Q: What does optB88-vdW give for SrAu4Ag [F-43m] (remark: doubtful)?
A: The mean density of states in a window of roughly ±0.2 eV centred on EF is 0.404 states/eV per atom.

Task: estimate the r²SCAN result for KRbNaBiF6 [F-43m].
Answer: lowest optical phonon frequency at Γ (imaginary shown as negative) -87.52 1/cm

Q: What does LDA give for Sr2Ru2NiIrAs4 [C222] ((010) biaxial strain, ε = -3.6%)?
A: The atomic volume is 18.3 Å3/atom.

Q: What does PBEsol give for CaAg2Ge2 [I4/mmm] (uniaxially strained by +2% along [110]) (remark: without LO-TO splitting)?
A: The highest-frequency Γ mode without LO–TO splitting is 259 1/cm.

Q: What does PBEsol give for MgSc2HfO6 [R-3] (remark: doubtful)?
A: The hole effective mass (harmonic mean over directions) is 2.900 m0.

Q: What does LDA give for Zn2Hg2SSeTe2 [Fmm2]?
A: The bulk modulus B is 58 GPa.

Task: estimate the PBEsol result for Sr2CaF6 [Immm].
Answer: Debye temperature from elastic constants 399.4 K

Task: estimate the MS-PBEl result for TaHf2AlB8 [P6/mmm] (using the TaNb2AlB8 cell parameters).
Answer: mean density of states in a window of roughly ±0.4 eV centred on EF 0.169 states/eV per atom

Task: estimate the r²SCAN result for LaRuRh2B [P4/mmm] (on the lattice of ScRuRh2B).
Answer: out-of-plane (c-axis) ρλ product 8.335 10⁻¹⁶ Ω m²

Task: estimate the PBEsol result for ε1-Cu3Ge [Pmmn] ((010) biaxial strain, ε = +1%).
Answer: lowest optical phonon frequency at Γ (imaginary shown as negative) 100.8 1/cm

Task: estimate the PET-OMat-S (machine-learned potential) result for LuCr2Si2 [I4/mmm].
Answer: atomic volume 15.5 Å3/atom

Task: estimate the r²SCAN result for ordered Mg0.75Zn0.25O [Pmmm] (uniaxially strained by -2% along [010]).
Answer: atomic volume 9.3 Å3/atom